Simulation summary

crystal & symmetry & system & functional & remark & result \\
\hline
tetragonal Al₃Cr & I4/mmm & - & HSE06 & not the ground state & density of states within about 0.2 eV of the Fermi level 0.234 states/eV per atom; spin polarisation near the Fermi level -28.51 %; largest spin moment on one atom 3.133 μB \\
L12 Ir₃V & - & at 2 GPa & WC & - & density of states within about 0.2 eV of the Fermi level 0.550 states/eV per atom; mean Fermi velocity 4.765 10⁵ m/s \\
orthorhombic AlAg₇ & Fmmm & - & rev-vdW-DF2 & - & density of states within about 0.2 eV of the Fermi level 0.282 states/eV per atom \\
AgAu2CuIn2 & P3m1 & - & vdW-DF2 & - & density of states within about 0.2 eV of the Fermi level 0.268 states/eV per atom \\
hexagonal Pt₅W & P-62m & - & r2SCAN & - & density of states within about 0.2 eV of the Fermi level 1.030 states/eV per atom \\
SrAu2Ga2 & P4/nmm & - & PBEsol & - & density of states within about 0.2 eV of the Fermi level 0.440 states/eV per atom \\
trigonal Sn₃S₄Te₂ & P3m1 & -1% biaxial strain in the (0001) plane & HSE06+D3(BJ) & - & density of states within about 0.2 eV of the Fermi level 0.172 states/eV per atom \\
HfCrIr6 & P4/mmm & on the lattice of HfCrPt6 & PBEsol & - & density of states within about 0.2 eV of the Fermi level 0.695 states/eV per atom; spin polarisation near the Fermi level 26.94 %; largest spin moment on one atom 1.151 μB; magnetocrystalline anisotropy (positive for an easy axis) -0.002 meV/atom; magnetocrystalline anisotropy per volume (positive for an easy axis) -0.022 MJ/m³; orbital moment of the most magnetic element 0.048 μB \\
orthorhombic Ag₃CuLaSi₂ & Amm2 & +3% biaxial strain in the (001) plane & vdW-DF2 & - & density of states within about 0.2 eV of the Fermi level 0.367 states/eV per atom \\
tetragonal Mg₄Sb₂N & I4/mmm & - & r2SCAN & - & density of states within about 0.2 eV of the Fermi level 0.395 states/eV per atom; shear modulus (Hill average) 24.31 GPa; Young's modulus (Hill average) 65.17 GPa; elastic constant C11 99.05 GPa; elastic constant C12 58.80 GPa; elastic constant C13 43.46 GPa \\
tetragonal W₂Nb₃ & I4/mmm & - & BLYP & - & density of states within about 0.2 eV of the Fermi level 0.858 states/eV per atom \\
monoclinic GaMg & C2/m & +1.6% uniaxial strain along [001], other dimensions held & vdW-DF-cx & - & density of states within about 0.2 eV of the Fermi level 0.391 states/eV per atom; mean Fermi velocity 10.45 10⁵ m/s \\
rhombohedral AlMn₄Hf₃ & R-3m & - & LDA & - & density of states within about 0.2 eV of the Fermi level 1.016 states/eV per atom; spin polarisation near the Fermi level -80.60 %; largest spin moment on one atom 1.804 μB \\
CoB & Pnma & +0.75% biaxial strain in the (100) plane & LDA & - & density of states within about 0.2 eV of the Fermi level 0.194 states/eV per atom \\
rhombohedral Sn₃Te₄ & R-3m & - & optB88-vdW & - & density of states within about 0.2 eV of the Fermi level 0.236 states/eV per atom \\
tetragonal Al₂Ta₂Ti & P4/mbm & on the lattice of TiMo2Al2 & r2SCAN & - & density of states within about 0.2 eV of the Fermi level 0.569 states/eV per atom; shear modulus (Hill average) 133.2 GPa; Young's modulus (Hill average) 332.7 GPa; elastic constant C11 385.2 GPa; elastic constant C12 106.5 GPa; elastic constant C13 174.8 GPa \\
hexagonal Pd₂Si & P6₃/mmc & - & r2SCAN & - & density of states within about 0.2 eV of the Fermi level 0.420 states/eV per atom \\
rhombohedral AlCu₂Sr₂ & R-3m & -1.2% biaxial strain in the (0001) plane & LDA & - & density of states within about 0.2 eV of the Fermi level 0.665 states/eV per atom \\
monoclinic Al₄Se₃S₂ & C2/m & on the lattice of In4Se3S2 & r2SCAN & - & density of states within about 0.2 eV of the Fermi level 0.272 states/eV per atom \\
monoclinic Cr₂Sc₂CSi₂ & C2/m & at 16 GPa & LAK & - & density of states within about 0.2 eV of the Fermi level 0.291 states/eV per atom \\
rhombohedral Sb₂Te₃ & R-3m & +1.5% biaxial strain in the (10-10) plane, other dimensions held & rev-vdW-DF2 & - & density of states within about 0.2 eV of the Fermi level 0.261 states/eV per atom; energy relative to the unstrained cell 3.921 meV/atom; mean in-plane stress, positive in tension 1.297 GPa \\
orthorhombic Np₂KTe₆ & Immm & +3% biaxial strain in the (001) plane & PBEsol & - & density of states within about 0.2 eV of the Fermi level 1.770 states/eV per atom; spin polarisation near the Fermi level 89.98 %; energy relative to the unstrained cell 14.06 meV/atom; mean in-plane stress, positive in tension 2.190 GPa \\
rhombohedral Sn₄CuPd₂ & R-3m & +2% biaxial strain in the (11-20) plane & r2SCAN & - & density of states within about 0.2 eV of the Fermi level 0.363 states/eV per atom; energy relative to the unstrained cell 5.567 meV/atom; mean in-plane stress, positive in tension 2.057 GPa \\
monoclinic BaSbAs₂ & C2/m & +4.5% shear strain between [010] and [100] & PBEsol & - & density of states within about 0.2 eV of the Fermi level 0.142 states/eV per atom; energy relative to the unstrained cell 5.098 meV/atom; shear stress 1.259 GPa \\